Calculated properties

When a surface Ru atom (bonded to 9 Ru, and to F of the adsorbate; 1.2 Å below the adsorbate-free surface's top heavy atom; one of 2 alike) beside reacted XeF2 (split into Xe (on Ru) and 2 × F (on Ru)) on Ru(0001) surface with a 1/4 ML p(2×2) oxygen adlayer in hcp hollow sites (0.99 nm⁻² coverage) is calculated with PBEsol ΔSCF on r2SCAN+rVV10 geometries (remark: its lab check passed, but had no case like this; other products may be lower), the Ru 3d5/2 core-electron binding energy (CEBE) from E_F on a scale anchored to one measured line is 280.08 eV and the Ru 3d5/2 chemical shift referenced to the substrate's own Ru 3d5/2 line is 0.09 eV.